At the rev-vdW-DF2 level, hexagonal InGaSb (space group P6$_3$/mmc) (remark: doubtful: the cell and its end members may not have kept one structure) shows a mixing enthalpy with respect to P63/mmc In$_2$Sb and P63/mmc Ga$_2$Sb of 6.403 meV per atom. According to HSE06, InGa3Sb2 (space group P-3m1) (remark: doubtful: the cell and its end members may not have kept one structure) has a mixing enthalpy with respect to P63/mmc In$_2$Sb and P63/mmc Ga$_2$Sb of 13.34 meV per atom.